At the optB88-vdW//r2SCAN+rVV10 level, the reaction [C2H6N]* + MoO2Cl2 → Cl* + [C2H6N]MoO2Cl at a full inhibitor layer of (dimethylamino)trimethylsilane (bound by SiMe3(NMe2) + F* → C2H6N* + SiC3H9F; 2.5 per nm²), less one molecule per cell, on amorphous HfO2 with 6.7 F per nm² (1.19 nm² cell) (remark: not checked against measurements; one patch of a glass that a learned potential made; the slab has a lower form) shows a transition-state energy (relative to the separated reactants) of 0.90 eV and an activation barrier (from the adsorbed state) of 2.19 eV.